compound & space group & case & experimental value & theory & calculated E$_{g}$ [eV] \\
\hline
bismuth selenide (Bi$_{2}$Se$_{3}$) & No. 164 & - & Bi2Se3 (tetradymite, R-3m): band gap 0.27 eV (298 K) & LDA & 0.45 \\
niobium iron germanide (NbFeGe) & No. 62 & (010) surface, 7.6 Å film & - & r²SCAN+rVV10 & 0.00 \\
Ir-Pt-Ni-Al compound IrPtNi$_{3}$Al$_{5}$ & No. 99 & - & - & PBEsol & 0.00 \\
Hf2Si & I4/mcm & (100) surface, 6.5 Å film & - & HSE06 & 0.00 \\